Calculations on SrReO₃ in Imma with BEEF-vdW yield an E_form of -2.1 eV/atom.